Calculated properties

Task: estimate the DFT (PBEsol) result for the rhombohedral Zr<sub>6</sub>InC(11-20) surface (R-3) (film thickness 8.5 Å).
Answer: E<sub>surf</sub> 1.77 J m-2

Task: estimate the DFT-LDA result for monoclinic AsPN<sub>2</sub>F<sub>4</sub> (Cm).
Answer: mean atomic volume 13.3 A^3/atom

Task: estimate the HSE06 hybrid DFT result for Te<sub>As</sub> in rhombohedral K<sub>4</sub>BeAs<sub>2</sub> (R-3m) (1-in-8 replacement).
Answer: theoretical widest band gap in the vicinity of the Fermi level 1.260 eV and theoretical electronic gap between occupied and empty levels 0.000 eV

Q: What does r2SCAN meta-GGA give for Ba2MgAl7 (P-4m2)?
A: The electronic density of states near the Fermi level (within about 0.4 eV) is 0.268 states/eV per atom.

Task: estimate the HSEsol result for the Zr<sub>2</sub>PbC MAX phase(11-20) surface (film thickness 5.1 Å).
Answer: theoretical energy gap 0.00 eV

Task: estimate the r2SCAN meta-GGA result for neutral V<sub>Y</sub> in tetragonal YCu<sub>4</sub>P<sub>2</sub> (P4<sub>2</sub>/mnm) (28-atom host supercell).
Answer: average outward displacement of the defect's nearest neighbors -0.015 angstrom and maximum displacement of a host atom from its unrelaxed position 0.046 angstrom

Q: What does DFT (PBEsol) give for the cubic TaNbW<sub>2</sub>(110) surface (Fm-3m) (film thickness 6.8 Å)?
A: The electronic density of states near the Fermi level (within about 0.2 eV) is 0.988 states/eV per atom.

Q: What does r2SCAN+D3(BJ) give for the tetragonal IrPd<sub>2</sub>Zn<sub>5</sub>(100) surface (I4/mmm) (film thickness 3.9 Å) (remark: doubtful)?
A: The electronic density of states near the Fermi level (within about 0.2 eV) is 0.463 states/eV per atom.